Calculated properties

ωB97M-V//ωB97X-D3(BJ) run on gaseous Rh(OH)2, name: dihydroxorhodium finished: multiplicity of the electronic ground state = 4
ωB97M-V//ωB97X-D3(BJ) run on gaseous Nb(OMe)3, name: trimethoxoniobium finished: multiplicity of the electronic ground state = 1
ωB97M-V//PBE0-D3(BJ) run on gaseous Ru(PF3)5 finished: ground-state spin multiplicity (2S+1) = 1
ωB97M-V//ωB97X-D3(BJ) run on gaseous WF⁺, cation of: tungsten monofluoride finished: multiplicity of the electronic ground state = 5
ωB97M-V//ωB97X-D3(BJ) run on gaseous Pt(MeCp)Me, name: methyl(methylcyclopentadienyl)platinum (remark: a ground state's spin is unsure) finished: multiplicity of the electronic ground state = 1
ωB97M-V//ωB97X-D3(BJ) run on gaseous MoCl3(NEt2), name: trichloro(diethylamido)molybdenum finished: multiplicity of the electronic ground state = 3
ωB97M-V//PBE0-D3(BJ) run on gaseous Cu(EtCp)2 finished: ground-state spin multiplicity (2S+1) = 2
ωB97M-V//ωB97X-D3(BJ) run on gaseous ZrCl(NH2), name: amidochlorozirconium (remark: a ground state's spin is unsure) finished: multiplicity of the electronic ground state = 3
ωB97M-V//ωB97X-D3(BJ) run on gaseous WH2Cl⁻, anion of: chlorodihydridotungsten finished: multiplicity of the electronic ground state = 5
ωB97M-V//ωB97X-D3(BJ) run on gaseous Co(OH)2⁺, cation of: dihydroxocobalt finished: multiplicity of the electronic ground state = 5
ωB97M-V//ωB97X-D3(BJ) run on gaseous V(OH)2, name: dihydroxovanadium finished: multiplicity of the electronic ground state = 4
ωB97M-V//ωB97X-D3(BJ) run on gaseous Mo(NtBu)2Me⁺, cation of: bis(tert-butylimido)(methyl)molybdenum finished: multiplicity of the electronic ground state = 1
ωB97M-V//ωB97X-D3(BJ) run on gaseous SiPh(OMe)2⁺, cation of: dimethoxo(phenyl)silicon finished: multiplicity of the electronic ground state = 1
ωB97M-V//PBE0-D3(BJ) run on gaseous SbEt2 finished: ground-state spin multiplicity (2S+1) = 2
ωB97M-V//ωB97X-D3(BJ) run on gaseous Nb(OMe)⁻, anion of: methoxoniobium finished: multiplicity of the electronic ground state = 4
ωB97M-V//ωB97X-D3(BJ) run on gaseous CI3⁻, anion of: triiodomethyl radical finished: multiplicity of the electronic ground state = 1
ωB97M-V//ωB97X-D3(BJ) run on gaseous Rh(MeCp), name: (methylcyclopentadienyl)rhodium finished: multiplicity of the electronic ground state = 3
ωB97M-V//ωB97X-D3(BJ) run on gaseous MoCp(CO)(NO), name: carbonyl(cyclopentadienyl)(nitrosyl)molybdenum finished: multiplicity of the electronic ground state = 1
ωB97M-V//ωB97X-D3(BJ) run on gaseous Ti(NEtMe)3⁻, anion of: tris(ethylmethylamido)titanium finished: multiplicity of the electronic ground state = 3
ωB97M-V//ωB97X-D3(BJ) run on gaseous IrOCl2⁻, anion of: dichlorooxoiridium finished: multiplicity of the electronic ground state = 3
ωB97M-V//ωB97X-D3(BJ) run on gaseous FeOF, name: fluorooxoiron (remark: a ground state's spin is unsure) finished: multiplicity of the electronic ground state = 6
ωB97M-V//ωB97X-D3(BJ) run on gaseous Mn(OAc), name: (acetato)manganese finished: multiplicity of the electronic ground state = 7
ωB97M-V//ωB97X-D3(BJ) run on gaseous HfCp2⁻, anion of: bis(cyclopentadienyl)hafnium (remark: more diffuse functions might bind the anion more) finished: multiplicity of the electronic ground state = 4
ωB97M-V//ωB97X-D3(BJ) run on gaseous MnOBr⁺, rearranged, cation of: bromooxomanganese finished: multiplicity of the electronic ground state = 6